DFT results

With RPBE, we obtain for N at the Σ5 symmetric tilt grain boundary on the (210) plane with [001] tilt axis in fcc Au (solute coverage of one atom per 0.76 nm²) (remark: the same calculation in r2SCAN missed its lab check) a segregation energy at the most stable site, relative to an interstitial site in bulk Au (negative = favorable segregation) of -0.53 eV.